Computed values

Within HSE06@PBE, CaZn3O4 in Amm2, #38 is found to have a calculated band gap of 2.89 eV.
Within PW91, Nb3CS2 in P-3m1, #164 is found to have a density of states within about 0.4 eV of the Fermi level of 0.710 states/eV per atom.
Within GGA-PBE, TaVW2 in P2/m, #10 is found to have a density of 15.62 g/cm³, a mean distance to the nearest neighbour of 2.713 Å, a lattice constant a of 5.261 Å, a lattice constant b of 4.472 Å, a lattice constant c of 5.498 Å and a β of the conventional cell of 99.68 °.
Within rev-vdW-DF2, CrGaS2Cl2 in Pmm2, #25 is found to have a magnetic moment of 0.50 μB per atom.
KCuMnF6 in P-1 was studied in PBE+U, where its magnetic moment equals 0.00 μB per atom.
Within GGA-PBE, ReFeAs in P-62m, #189 (under 2.5 GPa) is found to have a change in volume of -0.978 %.
HfTaNbZrO8 in Cmm2 (+2% uniaxial strain along [100]) was studied in GGA-PBE, where its energy relative to the unstrained cell equals 5.164 meV/atom and its uniaxial stress, positive in tension equals 6.792 GPa.
Cs2Pt3S2Se2 in Fmm2, #42 (ε_[100] = +3%, uniaxial) was studied in GGA-PBEsol (remark: doubtful), where its electron effective mass equals 0.96 electron masses.